Simulation summary

compound	system	theory	density of states within about 0.4 eV of the Fermi level [states/eV per atom]
hcp Ag	In_{Ag} center, x_In = 6.25%	DFT-PBEsol	0.275